Relaxed structures from a DFT study of As on Ga's site near the interface of HfO2 on GaAs(110)

They can include metastable forms and reference structures, such as a clean host or a free molecule. Learned potentials proposed many of the starting structures, and made any amorphous part.

A periodic cell (As49Ga47H4Hf39O78), relaxed in r2SCAN:
217
Lattice="11.3358 0 0 0 12.0234 0 -0.0142 0.5917 27.5038" pbc="T T T"
As 7 0.159 0.023
Ga 8.183 2.312 0.123
As 6.883 4.417 0.305
As 1.358 4.159 0.425
As 1.256 0.089 0.455
Ga 2.807 2.103 0.461
Ga 8.613 10.399 0.523
As 2.857 10.211 0.569
Ga 2.679 6.188 0.704
Ga 8.443 6.253 0.654
As 1.307 8.235 0.73
As 7.229 8.383 0.692
Ga 5.809 0.252 2.23
As 9.813 2.243 2.201
As 4.276 2.19 2.428
Ga 5.641 4.248 2.427
Ga 11.303 4.168 2.438
Ga 11.31 0.278 2.506
As 4.285 6.273 2.505
As 9.935 6.22 2.557
Ga 5.64 8.305 2.567
As 4.224 10.324 2.605
As 9.914 10.303 2.582
Ga 11.248 8.282 2.703
Ga 8.498 2.217 4.311
As 7.055 0.223 4.374
As 1.431 4.209 4.413
As 7.061 4.209 4.431
As 1.39 0.279 4.512
Ga 2.889 2.22 4.462
Ga 2.828 6.235 4.495
Ga 8.46 6.216 4.514
As 7.073 8.252 4.536
Ga 8.469 10.27 4.54
As 1.422 8.244 4.593
Ga 2.777 10.29 4.583
Ga 5.667 0.224 6.401
As 9.891 2.233 6.363
Ga 0.002 4.218 6.41
Ga 11.314 0.245 6.52
As 4.252 2.216 6.487
Ga 5.667 4.216 6.462
As 4.254 6.223 6.495
As 9.906 6.219 6.487
Ga 5.651 8.239 6.521
As 9.92 10.244 6.518
As 4.243 10.25 6.521
Ga 11.316 8.229 6.567
As 7.098 0.197 8.384
Ga 8.488 2.223 8.382
As 1.438 4.221 8.392
As 1.391 0.216 8.532
Ga 2.826 2.201 8.49
As 7.065 4.215 8.471
Ga 2.848 6.222 8.513
Ga 8.488 6.216 8.488
As 1.427 8.214 8.535
As 7.078 8.233 8.506
Ga 2.813 10.245 8.512
Ga 8.522 10.221 8.53
As 9.96 2.229 10.35
Ga 0.048 4.222 10.381
Ga 5.658 12.217 10.357
As 4.223 2.18 10.497
Ga 5.61 4.202 10.463
As 4.244 6.231 10.538
As 9.918 6.194 10.472
Ga 5.633 8.255 10.489
As 4.19 10.241 10.511
As 9.981 10.182 10.532
Ga 0.038 8.164 10.554
Ga 0.002 12.234 10.578
As 7.272 12.204 12.204
Ga 8.486 2.296 12.268
As 1.509 4.182 12.339
Ga 8.377 6.222 12.381
As 7.016 4.206 12.452
As 7.018 8.238 12.481
Ga 8.554 10.136 12.519
Ga 2.726 10.226 12.523
Ga 2.894 2.146 12.597
As 1.448 8.128 12.583
Ga 2.958 6.152 12.668
As 1.353 12.246 12.664
Ga 5.674 12.12 13.929
As 10.004 2.338 14.216
Ga 11.319 4.491 14.167
As 9.667 6.237 14.424
Ga 11.172 8.191 14.424
As 4.167 10.237 14.413
Ga 5.686 4.161 14.541
Ga 5.64 8.243 14.531
As 4.329 2.071 14.576
Ga 11.112 12.231 14.647
As 9.784 10.195 14.694
As 4.288 6.181 14.765
H 8.954 2.406 15.303
O 1.187 5.045 15.419
O 6.543 11.708 15.554
H 6.589 8.468 15.749
O 7.023 4.115 15.959
O 0.421 8.002 16.302
O 0.079 0.714 16.521
Hf 4.373 11.934 16.603
Hf 8.332 5.599 16.744
Hf 1.582 6.246 16.822
O 8.671 7.919 17.22
O 9.054 3.8 17.331
Hf 10.275 9.076 17.322
O 6.542 6.29 17.441
Hf 7.245 11.6 17.351
O 3.087 1.177 17.487
O 5.857 1.177 17.451
O 2.766 10.748 17.467
Hf 6.924 2.853 17.626
O 3.269 7.486 17.616
O 8.52 1.296 17.704
Hf 10.386 2.308 17.685
O 5.401 10.477 17.677
O 5.082 3.763 17.841
O 2.882 4.914 17.755
O 8.99 10.653 17.86
O 0.229 5.51 18.016
Hf 4.651 5.924 18.031
Hf 1.293 12.163 18.062
O 1.076 2.429 18.228
Hf 3.203 3.003 18.391
Hf 3.766 9.298 18.44
O 0.164 10.364 18.594
O 8.734 5.967 18.732
Hf 7.451 7.602 18.919
O 10.678 7.931 19.03
O 10.791 0.871 19.143
O 5.31 7.77 19.213
O 7.171 11.784 19.471
Hf 10.566 5.931 19.62
O 7.153 3.215 19.658
O 10.439 3.428 19.679
Hf 9.256 11.687 19.652
O 2.232 9.065 19.842
O 1.909 0.63 20.009
O 4.396 2.057 20.036
O 4.943 5.188 19.991
O 7.771 9.278 19.971
O 2.28 3.652 20.092
O 4.28 10.48 20.162
Hf 0.228 9.151 20.334
Hf 0.71 2.335 20.485
Hf 6.357 10.491 20.74
O 7.266 6.777 20.77
O 8.914 1.288 20.932
Hf 8.787 3.402 20.916
Hf 5.542 3.4 21.004
O 0.685 6.33 21.018
O 10.24 10.598 21.042
Hf 3.608 12.452 21.09
O 9.434 5.285 21.216
Hf 5.293 6.78 21.233
O 3.305 6.977 21.318
Hf 2.285 5.124 21.541
O 10.095 8.031 21.629
Hf 3.162 9.074 21.717
O 5.331 8.824 21.813
O 5.421 11.934 21.886
O 0.899 3.653 22.118
O 7.234 4.332 22.104
O 0.084 1.299 22.185
O 1.18 8.843 22.216
O 7.814 11.081 22.221
O 4.08 4.194 22.263
Hf 8.173 6.256 22.548
O 2.922 10.958 22.458
O 3.138 1.545 22.669
O 5.967 2.316 22.721
Hf 9.217 9.561 22.673
Hf 9.544 0.825 22.841
O 9.339 2.98 22.851
Hf 0.184 7.212 23.019
O 5.888 6.445 23.149
O 7.736 8.255 23.163
O 1.762 5.868 23.35
O 9.96 6.059 23.625
Hf 6.299 12.198 23.644
O 3.621 8.394 23.715
O 10.059 11.121 23.791
Hf 0.618 2.583 23.86
Hf 5.793 8.586 23.912
Hf 4.218 3.016 23.98
Hf 7.587 3.198 23.985
O 7.915 1.179 24.126
O 10.22 8.598 24.155
Hf 3.086 11.905 24.221
O 6.213 10.417 24.407
O 7.798 5.336 24.473
O 4.7 0.984 24.642
O 10.444 1.465 24.704
O 2.328 3.285 24.669
O 1.426 0.712 24.756
O 3.988 5.036 24.86
O 5.919 3.534 25.019
O 0.092 4.306 24.971
O 0.869 7.332 25.103
Hf 5.819 5.668 25.207
Hf 2.032 5.344 25.271
O 0.885 9.986 25.319
Hf 9.713 5.185 25.428
Hf 2.568 8.704 25.385
O 3.547 10.407 25.368
Hf 11.109 11.73 25.444
O 5.835 7.586 25.583
O 8.779 3.437 25.829
Hf 10.734 8.63 26.036
O 3.111 6.981 26.347
O 9.695 6.884 26.596
O 9.91 10.436 26.623
H 3.768 2.634 26.739
H 6.328 8.964 26.991

A periodic cell (As49Ga47H4Hf39O78, charge +1, net moment 1 μB), relaxed in r2SCAN:
217
Lattice="11.3358 0 0 0 12.0234 0 -0.0142 0.5917 27.5038" pbc="T T T"
As 7.015 0.134 0.016
Ga 8.179 2.3 0.092
As 6.875 4.4 0.289
As 1.332 4.112 0.449
As 1.234 0.122 0.456
Ga 2.842 2.112 0.51
Ga 8.664 10.387 0.483
Ga 8.475 6.194 0.625
As 7.281 8.351 0.666
As 2.716 10.227 0.739
Ga 2.683 6.104 0.764
As 1.312 8.185 0.762
Ga 5.847 0.266 2.229
As 9.796 2.227 2.203
Ga 5.672 4.226 2.429
Ga 11.281 0.264 2.544
As 4.295 2.18 2.473
Ga 11.304 4.132 2.469
As 4.308 6.248 2.528
Ga 5.679 8.269 2.544
As 9.943 6.188 2.553
As 4.271 10.317 2.621
As 9.916 10.277 2.577
Ga 11.24 8.255 2.741
Ga 8.503 2.194 4.329
As 7.062 0.2 4.386
As 1.441 4.19 4.431
As 7.076 4.192 4.438
As 1.4 0.268 4.514
Ga 2.904 2.208 4.495
Ga 2.844 6.212 4.516
Ga 8.473 6.199 4.517
As 7.082 8.232 4.535
Ga 8.475 10.249 4.546
As 1.429 8.218 4.61
Ga 2.763 10.267 4.603
Ga 5.673 0.21 6.416
As 9.9 2.217 6.369
Ga 0.009 4.205 6.424
Ga 11.317 0.228 6.53
As 4.262 2.202 6.509
Ga 5.678 4.2 6.471
As 4.263 6.207 6.51
As 9.912 6.204 6.49
Ga 5.658 8.221 6.525
As 4.253 10.236 6.523
As 9.927 10.228 6.52
Ga 11.318 8.211 6.587
As 7.105 0.185 8.394
Ga 8.493 2.209 8.39
As 1.442 4.209 8.402
As 1.396 0.205 8.534
Ga 2.83 2.19 8.507
As 7.072 4.203 8.475
Ga 2.852 6.207 8.528
Ga 8.491 6.205 8.491
As 1.432 8.202 8.545
As 7.083 8.222 8.508
Ga 2.811 10.231 8.522
Ga 8.525 10.208 8.536
As 9.964 2.219 10.354
Ga 0.049 4.213 10.388
Ga 5.662 12.208 10.37
As 4.228 2.171 10.507
Ga 5.612 4.192 10.466
As 4.248 6.223 10.545
As 9.919 6.186 10.47
Ga 5.633 8.247 10.492
As 4.194 10.234 10.515
As 9.984 10.175 10.531
Ga 0.035 8.153 10.563
Ga 0.004 12.224 10.581
As 7.268 12.198 12.222
Ga 8.485 2.289 12.271
As 1.514 4.177 12.34
As 7.021 4.202 12.446
Ga 8.373 6.221 12.376
As 7.018 8.238 12.48
Ga 8.554 10.132 12.519
Ga 2.719 10.217 12.529
Ga 2.896 2.142 12.606
As 1.448 8.121 12.585
Ga 2.959 6.147 12.677
As 1.355 12.242 12.661
Ga 5.654 12.11 13.937
As 10.007 2.341 14.213
Ga 11.316 4.495 14.157
As 9.67 6.242 14.41
Ga 11.167 8.198 14.422
As 4.15 10.23 14.425
Ga 5.689 4.16 14.531
Ga 5.642 8.252 14.533
As 4.33 2.074 14.58
Ga 11.11 12.229 14.636
As 9.781 10.196 14.684
As 4.302 6.184 14.762
H 8.953 2.405 15.296
O 1.173 5.058 15.412
O 6.484 11.685 15.584
H 6.585 8.49 15.753
O 7.029 4.12 15.941
O 0.407 8.022 16.307
O 0.079 0.721 16.509
Hf 4.373 11.933 16.625
Hf 8.332 5.613 16.725
Hf 1.564 6.257 16.819
O 8.666 7.9 17.198
O 9.063 3.821 17.309
Hf 10.247 9.068 17.323
O 6.534 6.297 17.409
Hf 7.247 11.619 17.364
O 3.081 1.19 17.474
O 5.856 1.194 17.463
O 2.734 10.754 17.47
Hf 10.389 2.333 17.638
Hf 6.924 2.867 17.606
O 3.238 7.495 17.603
O 8.53 1.314 17.66
O 2.883 4.926 17.712
O 5.087 3.777 17.828
O 5.383 10.513 17.776
O 8.989 10.662 17.809
O 0.223 5.526 18.023
Hf 4.64 5.944 17.988
Hf 1.294 12.191 18.054
O 1.079 2.464 18.2
Hf 3.202 3.026 18.373
Hf 3.707 9.295 18.453
O 8.717 5.96 18.729
O 0.079 10.421 18.663
Hf 7.424 7.584 18.904
O 10.639 7.938 19.042
O 10.802 0.937 19.126
O 5.283 7.759 19.198
O 7.255 11.808 19.468
O 7.159 3.212 19.646
Hf 10.545 5.928 19.623
Hf 9.322 11.692 19.599
O 10.425 3.468 19.675
O 2.155 9.051 19.834
O 7.703 9.288 19.871
O 1.912 0.667 19.989
O 4.324 2.132 20.035
O 2.244 3.742 20.047
O 4.943 5.21 19.956
O 4.183 10.401 20.201
Hf 0.714 2.403 20.44
Hf 0.173 9.155 20.355
Hf 6.276 10.49 20.616
O 7.258 6.816 20.792
Hf 5.529 3.437 20.943
Hf 8.776 3.399 20.92
O 8.938 1.26 20.967
O 0.656 6.362 21.043
O 10.152 10.603 21.075
Hf 3.497 0.54 21.209
O 9.409 5.288 21.215
Hf 5.272 6.785 21.226
O 3.288 7.026 21.341
Hf 2.274 5.158 21.541
O 5.438 12.124 21.585
O 10.042 8.034 21.666
Hf 3.134 9.12 21.704
O 5.313 8.817 21.798
O 0.17 1.274 22.111
O 0.927 3.666 22.13
O 7.224 4.344 22.105
O 4.103 4.256 22.231
O 1.145 8.899 22.224
O 7.583 10.903 22.289
O 2.953 1.767 22.642
Hf 8.175 6.267 22.554
O 3.059 11.009 22.574
O 5.966 2.326 22.697
Hf 9.185 9.575 22.704
O 9.332 2.992 22.847
Hf 9.659 0.894 22.853
Hf 0.186 7.227 23.033
O 5.878 6.487 23.151
O 7.721 8.277 23.271
O 1.784 5.896 23.368
Hf 6.293 12.286 23.37
O 9.99 6.037 23.603
Hf 0.93 2.414 23.775
O 3.575 8.505 23.751
O 10.046 11.134 23.788
Hf 5.769 8.64 23.864
Hf 4.242 3.054 23.954
Hf 7.6 3.193 23.991
O 7.93 1.147 24.064
O 10.208 8.591 24.174
O 5.522 10.604 24.16
O 4.706 1.025 24.549
O 7.822 5.333 24.473
Hf 3.417 11.553 24.492
O 10.683 1.448 24.639
O 1.675 12.491 24.739
O 2.437 3.225 24.832
O 4.007 5.063 24.793
O 0.182 4.219 24.911
O 5.932 3.557 25.01
Hf 5.829 5.705 25.169
O 0.832 7.255 25.159
Hf 2.032 5.261 25.27
O 0.924 9.866 25.315
Hf 9.812 5.106 25.376
Hf 11.255 11.658 25.383
O 5.746 7.638 25.543
Hf 2.57 8.541 25.46
O 8.813 3.393 25.802
O 3.516 10.206 25.921
Hf 10.723 8.58 26.047
O 3.097 6.839 26.403
O 9.721 6.8 26.581
O 9.981 10.438 26.608
H 3.832 2.583 26.828
H 6.356 8.905 26.981

A periodic cell (As49Ga47H4Hf39O78, charge +2), relaxed in r2SCAN:
217
Lattice="11.3358 0 0 0 12.0234 0 -0.0142 0.5917 27.5038" pbc="T T T"
As 7.002 0.136 0.024
Ga 8.168 2.301 0.089
As 6.87 4.402 0.295
As 1.224 0.122 0.469
Ga 2.821 2.114 0.516
As 1.324 4.121 0.454
Ga 8.654 10.386 0.478
Ga 8.466 6.199 0.625
As 7.267 8.354 0.673
As 2.724 10.237 0.721
Ga 2.67 6.118 0.764
As 1.308 8.205 0.77
Ga 5.829 0.267 2.232
As 9.792 2.233 2.203
Ga 5.665 4.232 2.426
As 4.286 2.189 2.473
Ga 11.297 4.141 2.468
As 4.302 6.257 2.527
Ga 5.668 8.281 2.548
Ga 11.271 0.267 2.554
As 9.939 6.199 2.553
As 4.248 10.325 2.624
As 9.907 10.284 2.578
Ga 11.236 8.264 2.745
Ga 8.502 2.194 4.328
As 7.058 0.208 4.385
As 1.437 4.199 4.429
As 7.075 4.201 4.434
As 1.397 0.277 4.518
Ga 2.901 2.219 4.491
Ga 2.843 6.216 4.511
Ga 8.472 6.206 4.516
As 7.077 8.238 4.537
Ga 8.467 10.252 4.547
As 1.423 8.226 4.615
Ga 2.754 10.273 4.609
Ga 5.674 0.211 6.413
As 9.901 2.226 6.368
Ga 0.012 4.21 6.421
Ga 11.316 0.23 6.534
As 4.263 2.209 6.504
Ga 5.684 4.199 6.469
As 4.264 6.213 6.507
As 9.911 6.21 6.49
Ga 5.66 8.224 6.527
As 4.25 10.242 6.522
As 9.926 10.235 6.517
Ga 11.316 8.212 6.592
As 7.111 0.189 8.387
Ga 8.504 2.206 8.392
As 1.446 4.213 8.399
As 1.401 0.209 8.532
Ga 2.839 2.191 8.503
As 7.079 4.207 8.472
Ga 2.861 6.204 8.529
Ga 8.498 6.205 8.493
As 1.431 8.209 8.549
As 7.089 8.225 8.506
Ga 2.817 10.229 8.529
Ga 8.53 10.206 8.538
As 9.976 2.218 10.353
Ga 0.064 4.207 10.389
Ga 5.675 12.2 10.37
As 4.239 2.169 10.498
Ga 5.625 4.184 10.468
As 4.26 6.225 10.54
As 9.926 6.183 10.47
Ga 5.648 8.243 10.494
As 4.205 10.234 10.515
As 9.99 10.181 10.527
Ga 0.042 8.143 10.577
Ga 0.021 12.218 10.589
As 7.286 12.195 12.212
Ga 8.509 2.279 12.282
As 1.534 4.173 12.333
As 7.036 4.195 12.441
Ga 8.39 6.209 12.385
As 7.036 8.233 12.476
Ga 8.571 10.122 12.536
Ga 2.733 10.203 12.536
Ga 2.913 2.13 12.605
As 1.457 8.115 12.587
Ga 2.981 6.135 12.679
As 1.37 12.234 12.666
Ga 5.678 12.07 13.941
As 10.032 2.346 14.215
Ga 0.011 4.5 14.161
As 9.684 6.232 14.414
Ga 11.179 8.181 14.434
As 4.17 10.207 14.423
Ga 5.715 4.14 14.539
Ga 5.667 8.234 14.539
As 4.367 2.057 14.555
Ga 11.121 12.23 14.649
As 4.337 6.168 14.741
As 9.804 10.193 14.677
H 8.987 2.411 15.307
O 1.216 5.1 15.386
O 6.504 11.671 15.582
H 6.614 8.474 15.752
O 7.042 4.107 15.94
O 0.412 8.024 16.308
O 0.083 0.714 16.511
Hf 4.382 11.923 16.635
Hf 8.342 5.611 16.74
Hf 1.563 6.257 16.84
O 8.674 7.886 17.2
O 9.06 3.814 17.322
Hf 10.254 9.058 17.34
O 6.539 6.284 17.409
Hf 7.259 11.613 17.37
O 3.082 1.189 17.455
O 5.858 1.184 17.46
O 2.744 10.748 17.471
Hf 6.929 2.859 17.612
O 3.244 7.484 17.592
O 8.532 1.309 17.657
Hf 10.392 2.332 17.657
O 2.883 4.919 17.716
O 5.087 3.769 17.82
O 5.389 10.503 17.772
O 9 10.656 17.805
O 0.2 5.505 18.003
Hf 4.647 5.93 17.998
Hf 1.298 12.183 18.056
O 1.082 2.455 18.202
Hf 3.204 3.016 18.379
Hf 3.714 9.283 18.457
O 8.718 5.955 18.74
O 0.086 10.41 18.667
Hf 7.423 7.578 18.912
O 10.653 7.923 19.043
O 10.806 0.925 19.13
O 5.285 7.749 19.195
O 7.26 11.798 19.468
O 7.16 3.201 19.649
Hf 10.549 5.911 19.628
Hf 9.327 11.68 19.61
O 10.429 3.458 19.679
O 2.163 9.039 19.833
O 7.713 9.283 19.87
O 1.92 0.663 19.986
O 4.327 2.125 20.032
O 4.953 5.199 19.955
O 2.244 3.736 20.05
O 4.192 10.392 20.201
Hf 0.181 9.143 20.362
Hf 0.719 2.392 20.451
Hf 6.283 10.482 20.624
O 7.259 6.811 20.796
Hf 5.532 3.425 20.949
Hf 8.777 3.392 20.927
O 8.944 1.251 20.969
O 0.659 6.353 21.04
O 10.162 10.592 21.079
Hf 3.504 0.53 21.21
O 9.413 5.279 21.217
Hf 5.275 6.77 21.236
O 3.292 7.014 21.334
Hf 2.277 5.15 21.547
O 5.445 12.121 21.584
O 10.048 8.026 21.668
Hf 3.142 9.109 21.705
O 5.32 8.805 21.796
O 0.173 1.265 22.119
O 0.931 3.657 22.136
O 7.227 4.338 22.107
O 4.108 4.253 22.232
O 1.153 8.887 22.227
O 7.592 10.901 22.288
O 2.964 1.754 22.647
Hf 8.178 6.261 22.559
O 3.062 11 22.573
O 5.971 2.321 22.701
Hf 9.189 9.567 22.707
Hf 9.66 0.887 22.859
O 9.332 2.985 22.852
Hf 0.186 7.219 23.037
O 5.883 6.478 23.157
O 7.723 8.271 23.271
O 1.785 5.891 23.372
Hf 6.297 12.282 23.372
O 9.992 6.028 23.606
O 3.582 8.481 23.742
Hf 0.927 2.41 23.786
O 10.048 11.127 23.793
Hf 5.772 8.635 23.867
Hf 4.245 3.05 23.959
Hf 7.601 3.188 23.995
O 7.932 1.142 24.073
O 10.209 8.583 24.177
O 5.528 10.599 24.154
O 7.825 5.327 24.478
Hf 3.416 11.561 24.487
O 4.715 1.024 24.556
O 10.679 1.444 24.645
O 1.672 12.489 24.749
O 2.439 3.221 24.835
O 4.007 5.061 24.799
O 0.183 4.213 24.917
O 5.933 3.554 25.015
Hf 5.83 5.702 25.172
O 0.828 7.247 25.163
Hf 2.032 5.258 25.273
O 0.92 9.861 25.321
Hf 9.813 5.104 25.382
Hf 2.57 8.537 25.445
Hf 11.25 11.653 25.389
O 5.753 7.635 25.547
O 8.813 3.391 25.813
O 3.522 10.196 25.893
Hf 10.722 8.576 26.05
O 3.093 6.846 26.408
O 9.714 6.799 26.588
O 9.972 10.434 26.614
H 3.815 2.579 26.839
H 6.337 8.906 26.991

A periodic cell (As49Ga47H4Hf39O78), relaxed in r2SCAN:
217
Lattice="11.3358 0 0 0 12.0234 0 -0.0142 0.5917 27.5038" pbc="T T T"
Ga 8.163 2.291 0.062
As 6.894 4.426 0.27
As 1.331 0.101 0.365
Ga 2.853 2.15 0.417
As 1.391 4.181 0.424
As 2.866 10.158 0.433
Ga 8.732 10.357 0.433
Ga 2.723 6.197 0.694
Ga 8.457 6.231 0.709
As 1.326 8.242 0.689
As 7.305 8.37 0.656
As 9.841 2.216 2.138
Ga 5.831 0.219 2.151
Ga 0.043 0.267 2.44
As 4.323 2.179 2.382
Ga 11.33 4.146 2.415
Ga 5.682 4.242 2.407
As 4.323 6.268 2.492
Ga 5.699 8.285 2.523
As 4.255 10.284 2.466
As 9.952 10.312 2.541
As 9.984 6.208 2.562
Ga 11.273 8.29 2.678
As 7.069 0.206 4.313
Ga 8.533 2.193 4.265
Ga 2.931 2.203 4.427
As 1.461 4.186 4.389
As 7.1 4.194 4.409
As 1.425 0.267 4.467
Ga 2.856 6.218 4.477
Ga 8.492 6.207 4.509
As 7.108 8.247 4.507
Ga 2.805 10.273 4.491
Ga 8.499 10.268 4.504
As 1.449 8.229 4.561
As 9.912 2.213 6.329
Ga 5.691 0.21 6.363
Ga 0.029 4.198 6.392
Ga 5.698 4.202 6.444
Ga 0.009 0.231 6.489
As 4.278 2.204 6.46
As 4.28 6.209 6.474
As 9.934 6.205 6.478
Ga 0.004 8.22 6.546
Ga 5.674 8.229 6.491
As 4.261 10.238 6.451
As 9.943 10.235 6.489
As 7.112 0.183 8.357
Ga 8.508 2.207 8.36
As 1.455 4.207 8.378
As 1.408 0.204 8.508
Ga 2.847 2.188 8.472
As 7.085 4.202 8.46
Ga 2.868 6.208 8.497
Ga 8.509 6.204 8.482
As 1.445 8.202 8.517
As 7.095 8.222 8.481
Ga 2.833 10.233 8.469
Ga 8.541 10.21 8.511
As 9.974 2.215 10.332
Ga 5.669 12.203 10.343
Ga 0.063 4.207 10.374
As 4.233 2.165 10.486
Ga 5.623 4.188 10.46
As 4.253 6.219 10.524
As 9.933 6.182 10.468
Ga 0.055 8.155 10.549
Ga 5.644 8.244 10.469
As 4.198 10.229 10.482
As 9.993 10.17 10.519
Ga 0.019 12.22 10.57
As 7.279 12.193 12.194
Ga 8.503 2.28 12.262
As 1.513 4.171 12.338
Ga 8.382 6.205 12.381
As 7.023 4.187 12.453
As 7.024 8.224 12.463
Ga 8.558 10.126 12.513
Ga 2.742 10.221 12.523
Ga 2.897 2.127 12.595
As 1.447 8.125 12.591
Ga 2.959 6.145 12.662
As 1.349 12.231 12.671
Ga 5.713 12.107 13.956
As 10.008 2.332 14.218
Ga 11.319 4.487 14.172
As 9.65 6.218 14.438
Ga 11.154 8.176 14.442
As 4.191 10.232 14.409
Ga 5.676 4.149 14.55
Ga 5.642 8.223 14.518
As 4.338 2.049 14.568
As 9.767 10.186 14.703
Ga 11.098 12.222 14.684
As 4.281 6.17 14.753
H 8.952 2.421 15.297
O 1.191 5.064 15.409
O 6.594 11.721 15.572
H 6.614 8.426 15.719
O 6.985 4.103 15.99
O 0.386 7.987 16.314
O 0.043 0.684 16.564
Hf 4.348 11.94 16.62
Hf 8.298 5.578 16.774
Hf 1.561 6.248 16.834
O 8.622 7.916 17.241
Hf 10.239 9.083 17.34
O 9.025 3.775 17.354
Hf 7.23 11.587 17.396
O 3.04 1.181 17.488
O 5.812 1.161 17.473
O 6.504 6.275 17.479
O 2.781 10.754 17.492
O 3.264 7.491 17.617
O 5.393 10.452 17.643
O 8.454 1.291 17.74
Hf 6.878 2.841 17.664
Hf 10.326 2.25 17.761
O 2.843 4.906 17.784
O 5.033 3.75 17.883
O 0.198 5.504 18.01
O 8.972 10.651 17.98
Hf 4.615 5.909 18.076
Hf 1.263 12.127 18.111
O 1.018 2.376 18.288
Hf 3.154 2.985 18.426
Hf 3.797 9.299 18.45
O 0.243 10.27 18.527
O 8.694 5.945 18.758
Hf 7.419 7.603 18.939
O 10.602 7.9 19.031
O 10.732 0.786 19.213
O 5.277 7.774 19.248
O 7.053 11.8 19.512
Hf 10.534 5.893 19.623
O 7.101 3.227 19.687
O 10.395 3.413 19.7
Hf 9.13 11.649 19.834
O 2.289 9.077 19.855
O 4.897 5.201 20.034
O 7.678 9.282 20.008
O 1.931 0.623 20.062
O 4.381 2.035 20.08
O 2.231 3.629 20.12
O 4.341 10.589 20.175
Hf 0.253 9.086 20.286
Hf 0.658 2.284 20.529
O 7.226 6.758 20.781
Hf 8.733 3.423 20.939
Hf 6.353 10.532 20.863
O 8.872 1.363 20.951
O 0.654 6.368 20.99
O 10.326 10.492 20.99
Hf 5.47 3.425 21.055
Hf 3.648 12.417 21.121
O 9.426 5.286 21.268
Hf 5.258 6.81 21.265
O 3.265 6.961 21.309
Hf 2.231 5.116 21.544
O 10.041 7.989 21.679
Hf 3.113 9.056 21.75
O 5.284 8.857 21.867
O 8.08 11.166 21.952
O 0.821 3.658 22.12
O 7.16 4.336 22.112
O 11.289 1.328 22.227
O 1.143 8.825 22.185
O 3.975 4.193 22.291
O 5.397 11.742 22.306
O 2.757 10.952 22.37
Hf 8.157 6.292 22.557
O 3.123 1.454 22.734
Hf 9.227 9.567 22.677
O 5.791 2.358 22.781
Hf 9.387 0.831 22.889
O 9.246 2.995 22.923
Hf 0.164 7.247 23.026
O 7.732 8.258 23.124
O 5.844 6.521 23.186
O 1.653 5.861 23.35
O 9.912 6.146 23.71
O 3.508 8.243 23.682
O 10.114 11.143 23.736
Hf 0.455 2.656 23.882
Hf 4.109 2.998 24.04
Hf 7.427 3.189 23.958
Hf 5.786 8.753 23.956
O 7.707 1.15 24.097
O 10.322 8.694 24.196
Hf 2.921 11.833 24.159
Hf 6.078 12.056 24.168
O 6.909 10.321 24.447
O 7.714 5.343 24.453
O 2.199 3.384 24.626
O 1.376 0.905 24.699
O 10.326 1.436 24.772
O 3.917 5.075 24.842
O 4.274 10.32 24.811
O 4.433 1.013 24.86
O 11.316 4.362 25.042
O 5.822 3.589 25.064
O 0.993 7.502 25.116
O 1.472 10.352 25.105
Hf 5.736 5.743 25.154
Hf 1.995 5.407 25.264
Hf 11.18 11.753 25.341
Hf 9.581 5.177 25.44
Hf 2.83 8.802 25.402
O 5.729 7.678 25.578
O 8.679 3.402 25.787
Hf 10.785 8.509 26.068
O 3.162 7.013 26.367
O 9.703 6.898 26.608
O 10.111 10.397 26.585
H 3.787 2.773 26.679
H 6.426 8.864 26.942
As 7.045 0.685 27.447
